Computed values

O₂PbS₂SrZn₂ (space group P3m1) / r2SCAN+rVV10 / E_f: -1.62 eV/atom
CdO₆Ta₂ (space group C2/m) / HSE / E_f: -2.59 eV/atom
Ti2TaMoRh2 (space group P4mm) / vdW-DF3-opt1 / E_f: -0.40 eV/atom
CaHgPH (space group R-3m) / MS-B86bl (remark: doubtful: it includes the strain energy of another functional's geometry) / E_f: -0.44 eV/atom